Computed values

Crystal  Space group  Theory  Result
BaNbS<sub>4</sub>  C2/c  r2SCAN+rVV10  d<sub>NN</sub>(S–S) 2.07 Å; closest Nb–S contact distance 2.37 Å; closest Ba–S contact distance 3.18 Å
LaGdO<sub>2</sub>Br<sub>2</sub>  P4mm  HSE06  calculated E<sub>g</sub> 5.37 eV
ZnFe<sub>2</sub>(SeO<sub>3</sub>)<sub>4</sub>  Pc  HSE06  calculated direct band gap 3.50 eV
monoclinic K2S6Sc2U  C2/m, No. 12  HSE06  calculated E<sub>g</sub> 2.62 eV
Zr<sub>2</sub>VAgN  P4/mmm  r2SCAN  Zr-4d N(E<sub>F</sub>) per eV per Zr atom 0.82; V-3d N(E<sub>F</sub>) per eV per V atom 0.57; Ag-4d N(E<sub>F</sub>) per eV per Ag atom 0.13; N-2p N(E<sub>F</sub>) per eV per N atom 0.040
Sr<sub>5</sub>Cd<sub>4</sub>In  P4/mmm  r2SCAN  V<sub>zz</sub>(In) -5.05 ×10²¹ V/m²; η<sub>Q</sub>(In) 0.00; magnitude of the In quadrupole coupling constant 94.3 MHz; In NQR frequency ν<sub>NQR</sub> (highest line) 15.7 MHz
AgBi<sub>2</sub>Cl<sub>8</sub>  P-1  r2SCAN+rVV10  second-order elastic constant C<sub>11</sub> 19.7 GPa; second-order elastic constant C<sub>12</sub> 9.4 GPa; second-order elastic constant C<sub>13</sub> 13.1 GPa; second-order elastic constant C<sub>22</sub> 16.3 GPa; second-order elastic constant C<sub>23</sub> 7.2 GPa; second-order elastic constant C<sub>33</sub> 23.6 GPa
Zr<sub>2</sub>ON<sub>2</sub>  P1  r2SCAN  electron effective mass m* along a direction tilted 23° from the reciprocal axis b* 0.67 m₀; electron effective mass m<sub>e</sub>* at 8° from a 0.71 m₀; effective electron mass at 8° to the ab-plane normal 0.79 m₀
SrV<sub>2</sub>O<sub>6</sub>  C2/m  r2SCAN  closest V–O contact distance 1.66 Å; closest Sr–O contact distance 2.46 Å
ScCoAl2  Cmcm  r2SCAN  E<sub>form</sub> -0.51 eV/atom
V<sub>3</sub>CrMn  Cmcm  r2SCAN  intraband plasma frequency 5.10 eV; Fermi-surface rms average of v<sub>F</sub> 4.58 ×10⁵ m/s; resistivity–mean free path product (ρλ) 9.57 ×10⁻¹⁶ Ω m²; minimum unscreened plasma frequency 3.80 eV; max. plasma freq. 5.81 eV; ρ × λ (best axis) 7.61 ×10⁻¹⁶ Ω m²
Y<sub>2</sub>RuGaC  P4/mmm  r2SCAN  average Bader volume per Y atom 15.4 Å3; average Bader volume per Ru atom 23.2 Å3; average Bader volume per Ga atom 28.2 Å3; average Bader volume per C atom 12.6 Å3